Computed values

- 2×1-reconstructed (100) face of silicon with one hydrogen atom chemisorbed on every dimer atom, cell's unreacted Si-H bonds (6, held in place) around the step Si-H* + HfCp(NMe2)3 → Si-Hf(C5H5)(NMe2)2* + HNMe2, in-plane cell area of 1.2 nm²: PBEsol Born charges (remark: not checked against measurements; rough, from few k-points) summed infrared intensity of their stretches (before the step, field normal to the surface) 81 km/mol